KNO2 in Cm
functional: r²SCAN
electronic contribution to the dielectric constant: 2.05
frequency of the softest optical mode at the Brillouin-zone center: 87 cm-1
highest phonon frequency at Γ with the non-analytical term correction: 1361 cm-1
mean polar phonon frequency: 134 cm-1

MgKBO₃ in P2₁3
functional: r²SCAN
electronic contribution to the dielectric constant: 2.37
lowest optical phonon frequency: 102 cm-1
highest phonon frequency at Γ with the non-analytical term correction: 1393 cm-1
Pekar factor 1/ε∞ − 1/ε_0: 0.251

RbBiB2O6 in Ama2
functional: r²SCAN
electronic contribution to the dielectric constant: 3.51
frequency of the softest optical mode at the Brillouin-zone center: 40 cm-1
highest phonon frequency at Γ with the non-analytical term correction: 1428 cm-1

Ta₃O₇F in Cmm2
functional: HSE06+D3
electronic contribution to the dielectric constant: 4.60
frequency of the softest optical mode at the Brillouin-zone center: 49 cm-1
highest phonon frequency at Γ with the non-analytical term correction: 1006 cm-1
largest principal value of Z*(Ta): 9.50 e
maximum principal refractive index n_max: 2.36

CdSr₂O₂Cl₂ in C2/m
functional: r²SCAN
electronic contribution to the dielectric constant: 3.27
frequency of the softest optical mode at the Brillouin-zone center: 65 cm-1
highest phonon frequency at Γ with the non-analytical term correction: 640 cm-1

Ni₂KS₃ in R3̄m
functional: r²SCAN
electronic contribution to the dielectric constant: 10.28
frequency of the softest optical mode at the Brillouin-zone center: 60 cm-1
highest phonon frequency at Γ with the non-analytical term correction: 382 cm-1

strontium tin oxide in Imma
functional: r²SCAN
electronic contribution to the dielectric constant: 3.97
frequency of the softest optical mode at the Brillouin-zone center: 73 cm-1
highest phonon frequency at Γ with the non-analytical term correction: 764 cm-1
frequency of the softest polar mode: 116 cm-1
birefringence Δn at zero frequency: 1.06

HfLiCsSe₃ in Cmcm
functional: r²SCAN
electronic contribution to the dielectric constant: 6.12
frequency of the softest optical mode at the Brillouin-zone center: 34 cm-1
highest phonon frequency at Γ with the non-analytical term correction: 455 cm-1
mean polar phonon frequency: 45 cm-1

Ca₂LiAsO in Ima2
functional: r²SCAN
electronic contribution to the dielectric constant: 6.61
frequency of the softest optical mode at the Brillouin-zone center: -77 cm-1
highest phonon frequency at Γ with the non-analytical term correction: 476 cm-1

strontium diazide in I4/mmm
functional: r²SCAN
electronic contribution to the dielectric constant: 2.63
frequency of the softest optical mode at the Brillouin-zone center: 94 cm-1
highest phonon frequency at Γ with the non-analytical term correction: 2276 cm-1

potassium metaborate in R3̄m
functional: HSE06
electronic contribution to the dielectric constant: 1.91
frequency of the softest optical mode at the Brillouin-zone center: 121 cm-1
highest phonon frequency at Γ with the non-analytical term correction: 2098 cm-1

Al₂Cu₂Se₃S in C2
functional: r²SCAN
electronic contribution to the dielectric constant: 6.71
frequency of the softest optical mode at the Brillouin-zone center: 66 cm-1
highest phonon frequency at Γ with the non-analytical term correction: 447 cm-1